Simulation summary

In3AlAg4Mg2Sr2 in Cm / AM05 (remark: doubtful: it includes the strain energy of another functional's geometry) / alloy formation enthalpy from the P-3m1 parent compounds SrMgAg2In2 and SrMgAg2Al2: 2.289 meV atom⁻¹